When a C atom (bonded to 3 H and Si; one of 3 alike) of intact adsorbed SiMe3(OMe) on dehydrated amorphous SiO2 surface exposing strained silicon atoms and bearing 1.4 free OH groups per square nanometer (surface coverage 0.69 nm⁻²) is calculated with r2SCAN ΔSCF on r2SCAN+rVV10 geometries (remark: its lab check passed, but had no case like this; one small patch, and a learned potential made the glass; the surface is metastable, as it has a lower form), the carbon 1s ionisation energy referred to the adsorbate-free surface's vacuum level after calibration against a single measured line is 290.66 eV.